First-principles data

compound & space group & theory & remark & result \\
\hline
LuLiSTe & R-3m & r²SCAN & - & static dielectric constant ε_0 13.2 \\
Zn3Hg2Be2Te7 & #160 & GGA-PBEsol & without LO-TO splitting & highest phonon wavenumber at q = 0 (without LO–TO splitting) 467 cm-1 \\